{"formula": "amorphous In-Ga-Zn oxide (In:Ga:Zn = 4:1:1)", "case": "O atom (bonded to 4 In; 3.48 Å from the defect) at an O vacancy (charge 0; the missing O was bonded to 4 In; nearest metals In at 1.9 Å, In at 2.2 Å, In at 2.3 Å, In at 2.7 Å and In at 3.9 Å)", "xc": "HSE06 on r2SCAN geometries", "remark": "such values missed their lab check; a learned potential made the glass", "quadrupole coupling C_Q of ¹⁷O [MHz]": -3.87}
{"formula": "a-InGaZnO (In:Ga:Zn = 3:2:1)", "case": "O atom (bonded to 2 Ga; 2.87 Å from the defect) at an O vacancy holding one H (charge -1; as H on metal; the missing O was bonded to 2 In, 1 Ga and 1 Zn; nearest metals Ga at 2.1 Å, In at 2.1 Å, Zn at 2.5 Å, In at 2.5 Å and In at 3.6 Å)", "xc": "LAK on r2SCAN geometries", "remark": "such values missed their lab check; a learned potential made the glass; metals trap two of the electrons, and in HSE06 such forms are almost never as stable as charge +1; includes a lasting rearrangement of the glass", "quadrupole coupling C_Q of ¹⁷O [MHz]": 4.41}
{"formula": "a-InGaZnO (In:Ga:Zn = 2:1:2)", "case": "O atom (bonded to 1 Ga and 2 Zn at 1.80 to 1.96 Å), sample 6, generated by quenching, no defect introduced", "xc": "r2SCAN with semicore states", "remark": "such values missed their lab check; a learned potential made the glass", "quadrupole coupling C_Q of ¹⁷O [MHz]": 4.17}
{"formula": "a-InGaZnO (In:Ga:Zn = 2:3:1)", "case": "O atom (bonded to 1 In and 2 Ga; 2.64 Å from the defect) at interstitial H (charge -1; as H on metal; nearest metals Ga at 1.6 Å, In at 1.9 Å, Ga at 2.9 Å, In at 3.3 Å and Ga at 3.4 Å)", "xc": "r2SCAN meta-GGA", "remark": "such values missed their lab check; a learned potential made the glass; usually not the lowest form at this charge; includes a lasting rearrangement of the glass; the sign means little, as η is near 1", "quadrupole coupling C_Q of ¹⁷O [MHz]": -6.49, "field-gradient asymmetry η": 0.95}
{"formula": "gallium zinc oxide (amorphous, 5 Ga per 1 Zn)", "case": "O atom (bonded to 1 Ga and 2 Zn; to 2 Ga and 2 Zn without the defect; 2.65 Å from the defect) at an O vacancy (charge +2; the missing O was bonded to 3 Ga and 1 Zn; nearest metals Ga at 1.9 Å, Ga at 2.3 Å, Zn at 2.5 Å, Ga at 2.8 Å and Ga at 3.0 Å)", "xc": "LAK on r2SCAN geometries", "remark": "such values missed their lab check; a learned potential made the glass; includes a lasting rearrangement of the glass", "quadrupole coupling C_Q of ¹⁷O [MHz]": 5.11}
{"formula": "amorphous In-Ga oxide (In:Ga = 3:1)", "case": "O atom (bonded to 3 In and 1 Ga; 3.97 Å from the defect) at interstitial H (charge +1; as a hydroxyl; nearest metals In at 2.7 Å, In at 2.7 Å, In at 2.8 Å, In at 2.9 Å and In at 3.0 Å)", "xc": "HSE06 on r2SCAN geometries", "remark": "such values missed their lab check; a learned potential made the glass; includes a lasting rearrangement of the glass; the sign means little, as η is near 1", "quadrupole coupling C_Q of ¹⁷O [MHz]": 2.25}
{"formula": "indium gallium oxide (amorphous, 1 In per 1 Ga)", "case": "O atom (bonded to 2 In and 2 Ga at 1.94 to 2.21 Å) (the higher in coupling of 2 such), sample 8, generated by quenching, no defect introduced", "xc": "r2SCAN with semicore states", "remark": "such values missed their lab check; a learned potential made the glass", "quadrupole coupling C_Q of ¹⁷O [MHz]": 2.82}
{"formula": "a-InGaZnO (In:Ga:Zn = 10:1:1)", "case": "O atom (bonded to 3 In; 3.88 Å from the defect) at an O vacancy holding one H (charge -1; as H on metal; the missing O was bonded to 4 In; nearest metals In at 1.7 Å, In at 1.9 Å, In at 2.6 Å, In at 2.6 Å and In at 4.0 Å)", "xc": "HSE06 on r2SCAN geometries", "remark": "such values missed their lab check; a learned potential made the glass; it may ionize in a larger cell; metals trap two of the electrons, and in HSE06 such forms are almost never as stable as charge +1", "quadrupole coupling C_Q of ¹⁷O [MHz]": 3.89}